First-principles data

Q: What does DFT-LDA give for the (001) surface of Mg5Pt6In (Immm) (18.8 Å film)?
A: The work function is 4.1 eV.

Task: estimate the HISS+SOC result for a (100)-oriented film of ordered Ca3Ga0.5Al0.5 (thickness ≈ 13 Å, indexed as {110} in the underlying tetragonal cell) (remark: doubtful: this k-mesh is coarse for a metal).
Answer: work function 3.0 eV

Q: What does SOGGA give for a (101)-oriented BaAl2Si2 surface (I4/mmm) (4.0 Å thick film)?
A: The work function is 4.6 eV.

Task: estimate the HSEsol result for a (010)-oriented Y6P5As surface (C2/m) (17.9 Å thick film).
Answer: work function 3.9 eV

Q: What does r²SCAN give for a (101)-oriented Rh4Pt5Zn surface (P4/mmm) (5.4 Å thick film)?
A: The work function is 5.1 eV.

Task: estimate the GGA-PBEsol result for a (010)-oriented Sc6Au5Ga surface (Cmmm) (14.3 Å thick film).
Answer: work function 3.8 eV

Task: estimate the r2SCAN+SOC result for a (10-11)-oriented D019 Ti3Sn surface (P63/mmc) (3.4 Å thick film).
Answer: work function 3.8 eV

Q: What does HISS give for a (100)-oriented Pt4Cu5 surface (I4/mmm) (15.8 Å thick film)?
A: The work function is 4.8 eV.

Q: What does DFT-LDA give for a (010)-oriented Rh5Si3 surface (Pbam) (15.2 Å thick film)?
A: The work function is 4.5 eV.

Q: What does GGA-PBEsol give for a (11-20)-oriented Ti2In2N surface (R-3m) (6.2 Å thick film)?
A: The work function is 3.7 eV.

Task: estimate the GGA-PBEsol result for a (100)-oriented VFePtPd surface (I-4m2) (3.8 Å thick film) (remark: doubtful).
Answer: work function 4.9 eV

Q: What does HSE give for the (10-10) surface of La3AgAl3Ge2 (P-62m) (6.3 Å film)?
A: The work function is 2.6 eV.